First-principles data

A Zn atom (bonded to 5 O; 3.90 Å from the defect) at interstitial H (charge -1; as a hydroxyl; nearest metals Zn at 2.2 Å, Ga at 2.4 Å, Ga at 2.6 Å, In at 2.7 Å and Ga at 3.1 Å) in amorphous InGaZnO₄ was studied in LAK on r2SCAN geometries (remark: such values missed their lab check; a learned potential made the glass; the structure isn't a minimum in HSE06; metals trap two of the electrons, and in HSE06 such forms are almost never as stable as charge +1; includes a lasting rearrangement of the glass), where its zinc-67 quadrupolar coupling C_Q equals 10.7 MHz.